As measured, Ni5Ca (P6/mmm) has a density of 6.61 g/cm³ (CaCu5 type, calculated from lattice parameters). Within DFT-r2SCAN, Ni5Ca (P6/mmm, #191) is found to have a density ρ of 6.90 g/cm³, an energy relative to the most stable decomposition products of 1 meV per atom, a cohesive energy of the solid of 4.30 eV/atom and a DOS(EF) of 0.87 per eV per atom.
VTaGe2 (Cmcm, #63) was studied in DFT-r2SCAN, where its density ρ equals 10.00 g/cm³, its energy relative to the most stable decomposition products equals 140 meV per atom, its cohesive energy of the solid equals 5.31 eV/atom and its DOS(EF) equals 0.41 per eV per atom.
HfNi2BaO6 (Pm, #6) was studied in r2SCAN+U, where its density ρ equals 6.92 g/cm³, its energy relative to the most stable decomposition products equals 253 meV per atom and its DOS(EF) equals 0.09 per eV per atom.
Within r2SCAN+U, TiFe3O6 (P1, #1) is found to have a density ρ of 5.00 g/cm³.